crystal, symmetry, case, theory, ionization energy [eV]
MgHg3SeTe3, "R3m, no. 160", "(11-20) facet, 6.8 Å slab", DFT-PBEsol, 5.15
HfSnSSe3, "Pm, no. 6", "2D slab, N = 3 layers", HSE06+D3(BJ), 6.49
Ga3Al2P4Sb, "R3m, no. 160", "(11-20) facet, 5.9 Å slab", r2SCAN+SOC, 5.33
Mg2RuH6, Fm-3m, "(111) surface, 11.4 Å film", hybrid DFT (HSE06), 6.15